- hydroxylated monoclinic HfO2(-111), with 2.3 terminal OH and 2.3 bridging OH per nm², MoOCl4 adsorbed, 1.31 nm² cell: HSE06-D3(BJ)//r2SCAN+rVV10 (remark: not checked against measurements; includes a surface proton's move; the adsorbed molecule has a nearly broken bond) molecular adsorption energy, E(surface + molecule) − E(surface) − E(molecule) -2.85 eV
- TiN(111), with a full layer of O in the places of the next N, and H on one O in three, (1,3-cyclohexadiene)(p-cymene)ruthenium adsorbed, 0.93 nm² cell: r2SCAN+rVV10 (remark: not checked against measurements; crowded by its periodic images) molecular adsorption energy, E(surface + molecule) − E(surface) − E(molecule) -1.36 eV